DFT results

Task: estimate the HSE result for Am₂CoRaS₅ (I4/mcm).
Answer: calculated Eg 1.14 eV

Q: What does r²SCAN give for Ta3VW6 (P21/m)?
A: The electronic DOS at the Fermi energy is 0.50 per eV per atom.

Q: What does r²SCAN give for YbAl2 (Fd-3m)?
A: The wavelength at the reflectance minimum is 580 nm and the reflectivity at the dip is 53 %.

Q: What does r²SCAN give for AgPt₄Ca₂Sb₃ (P4̄m2)?
A: The avg. Bader vol. (Ca) is 14.8 Å^3, the avg. Bader vol. (Pt) is 25.7 Å^3, the avg. Bader vol. (Ag) is 19.3 Å^3 and the avg. Bader vol. (Sb) is 22.6 Å^3.

Task: estimate the r²SCAN result for CuPd₅ (C2/m).
Answer: worst-axis ρ0λ 9.64 ×10⁻¹⁶ Ω m² and spin polarisation of the current 12 %

Q: What does r²SCAN+rVV10 give for YIn2GaS6 (C2/c)?
A: The volume per atom is 24.4 Å3/atom.

Task: estimate the r²SCAN result for Nb3S (I-42m).
Answer: unscreened plasma frequency 2.18 eV, root-mean-square Fermi velocity 2.41 ×10⁵ m/s, ρ0 × λ 27.1 ×10⁻¹⁶ Ω m², smallest principal plasma frequency 1.83 eV, largest principal value of ωp 2.75 eV and figure of merit ρλ along the optimal transport axis 19.0 ×10⁻¹⁶ Ω m²

Task: estimate the r²SCAN+U+rVV10 result for Fe₂LiCsI₈ (P3̄).
Answer: E above hull 42 meV/atom, mass density 4.53 g/cm³ and formation energy with SOC -0.710 eV/atom

Task: estimate the r²SCAN result for Zn₂BaSbAs (P4/nmm).
Answer: volume per atom 24.4 Å3/atom

Task: estimate the r²SCAN+rVV10 shifted to the HSE06 gap result for BiPoI (P3m1).
Answer: RI (long-wavelength limit) 3.66, optical permittivity ε_opt 13.4, 589 nm refractive index 5.00, birefringence in the long-wavelength limit 0.200, birefringence (λ = 589 nm) 0.851 and optical absorption edge at 1 μm⁻¹ (direct transitions only) 1.29 eV

Q: What does r²SCAN give for NiCoAs (P4/nmm)?
A: The Co 3d contribution to N(EF) in states per eV per Co atom is 0.33, the Ni 3d contribution to N(EF) in states per eV per Ni atom is 0.32, the As 4s contribution to N(EF) in states per eV per As atom is 0.011 and the As 4p contribution to N(EF) in states per eV per As atom is 0.12.

Task: estimate the r²SCAN result for Al₂YN₃ (Cmc2₁).
Answer: compression modulus 176 GPa

Task: estimate the r²SCAN result for ZnCu₃Pd₄ (I4/mmm).
Answer: compression modulus 171 GPa

Task: estimate the r²SCAN+rVV10 shifted to the HSE06 gap result for SnCsBr₃ (P4/mbm).
Answer: ordinary-ray index of refraction at a wavelength of 589 nm 2.58 and refractive index nc at 589 nm 2.68

Q: What does r²SCAN give for Mo₂Nb₃Ta₂ (C2/m)?
A: The volume per atom is 17.3 Å3/atom.

Task: estimate the r²SCAN result for Fe₂HfP₂ (P3̄m1).
Answer: perceptual lightness L* 73, CIELAB a* 3, color parameter b* 3 and C* value in CIELAB color space 5

Q: What does r²SCAN+rVV10 give for SnH₅C₂PO₃ (Cc)?
A: The electron effective mass m* (in-plane) is 0.91 m0, the DOS effective mass md* of the conduction band is 2.5 m0, the NC (300 K) is 1e+20 cm⁻³, the gap to the next-higher conduction band is 0.71 eV, the hole mass is 4.6 m0 and the hole effective mass parallel to the layers is 3.4 m0.

Task: estimate the r²SCAN result for Ga₂InZnBa (Imm2).
Answer: rigidity modulus 30.1 GPa, elastic modulus (E) 75.2 GPa, Poisson's ratio (μ) 0.25, mass density 6.37 g/cm³, bulk modulus −V(∂P/∂V) 49.5 GPa and universal anisotropy index A^U 0.47

Task: estimate the r²SCAN result for Zn₂Ag₉Sr (I4₁/amd).
Answer: avg. Bader vol. (Sr) 20.0 Å^3, avg. Bader vol. (Ag) 19.9 Å^3 and avg. Bader vol. (Zn) 14.3 Å^3

Task: estimate the r²SCAN result for CoSbTe (Pmn2₁).
Answer: imaginary part of the interband dielectric function at 3 eV 24 and imaginary part of the interband dielectric function at 5 eV 8.4

Q: What does HSE give for PbCa₃Se₄ (Cmmm)?
A: The calculated minimum vertical gap between the valence and conduction bands is 2.97 eV, the calculated Eg (with SOC) is 2.58 eV and the calculated SOC-corrected minimum direct gap is 2.58 eV.

Q: What does HSE give for OsBi₃O₇ (P2₁)?
A: The calculated minimum vertical gap between the valence and conduction bands is 1.87 eV.

Q: What does r²SCAN+U+rVV10 give for MnNaRbBr₄ (P2₁/m)?
A: The calculated minimum vertical gap between the valence and conduction bands is 4.02 eV.

Task: estimate the r²SCAN result for Zr2Co5AlB2 (P4/mbm).
Answer: calculated Eg 0.00 eV